Computed values

parallel bilayer of H-WTe2 on SnS2 in AbC CaC stacking, stacking listed bottom to top, anions in uppercase, layers strained to a common in-plane lattice constant by HSE06-D3(BJ) on r2SCAN+rVV10 geometries (remark: not checked against measurements; sensitive to the layer spacing, which this method didn't relax) → energy relative to AbC AbA stacking 135.54 meV per unit cell